Calculated properties

According to RPA@PBEsol//r2SCAN+rVV10, trimethylaluminum (TMA) on H-terminated Si(110) (one H per top-layer Si atom) (intact molecule, surface coverage 0.80 nm^-2) (remark: not checked against measurements; counts from the monomer, though the vapour can be largely dimers) has a binding energy to the surface (negative if bound) of -0.31 eV.